Simulation summary

| formula | symmetry | system | theory | remark | substitutional energy [eV] |
|---|---|---|---|---|---|
| Al3N2P | I-4m2, #119 | Se substituting for P, 1 out of 9 | DFT-LDA | doubtful: it includes the strain energy of another functional's geometry | 0.15 |
| SrRh2P2 (strontium rhodium phosphide) | I4/mmm, #139 | As substituting for P, 1 out of 10 | GGA-PBEsol | - | 0.43 |
| rhombohedral CuLaO3 | - | Mo substituting for Cu, 1 out of 8 | BEEF-vdW | doubtful: it includes the strain energy of another functional's geometry | -6.62 |
| cubic pyrochlore calcium pyrotantalate | - | Bi substituting for Ta, 1 out of 8 | OFR2 | doubtful: it includes the strain energy of another functional's geometry | 7.66 |